compound; space group; method; remark; formation energy per atom [eV per atom]
Mg2SiGeP3Bi; #1; DFT (LDA); doubtful: it includes the strain energy of another functional's geometry; -0.21
Al2NP; #26; DFT (LDA); doubtful: it includes the strain energy of another functional's geometry; -1.06
Sr4ZnO5; I4; DFT-r2SCAN; -; -2.60
ZrWFe2; P4/mmm; DFT (LDA); doubtful: it includes the strain energy of another functional's geometry; -0.02
NbVN2; P3m1; MS-PBEl; -; -0.68
Ta3In; #223; PET-OMat-S (machine-learned potential); -; 0.12
Hf2SnN; R3m; DFT-HSE06; -; -1.04
CaNi2Cd; #166; DFT-HSE06; -; -0.04
BeZn4S3Se2; R3m; MACE-MPA-0 (machine-learned potential); -; -0.77
ordered Mg0.5Cd0.5S; #141; DFT-r2SCAN; -; -1.18
TiHfMoC3; #44; DFT-HSE06; -; -0.66
Sn2In2Te5; #164; rVV10; -; -0.26
CrSbF6; #148; DFT-HSE06; doubtful: it relaxed to a cell whose proportions differ from the given one's by over 8%; -2.64
Sn2Bi2Te5; Cm; SevenNet-l3i5 (machine-learned potential); -; -0.23
IrB; #62; DFT-r2SCAN; doubtful: it includes the strain energy of another functional's geometry; -0.24
InB2N2P; P3m1; r²SCAN+D3(BJ); -; 0.11
Pt2Pd2Hg; #71; PET-OMat-S (machine-learned potential); -; 0.01
TaMoSi3C5; #160; PET-OMat-S (machine-learned potential); -; 0.10
MgIr2In; #225; DFT-HSE06; doubtful: it includes the strain energy of another functional's geometry; -0.39
TiWCoCu; #47; MACE-MPA-0 (machine-learned potential); -; 0.05
InGaAl2N4; #156; DFT-PBEsol; -; -0.80
Li5CdCu4; #65; PET-OMat-S (machine-learned potential); -; -0.07
YLuPdZnO6; R3; WC; -; -2.18
ordered Zr2As0.5P0.5; #74; DFT-HSE06; -; -1.06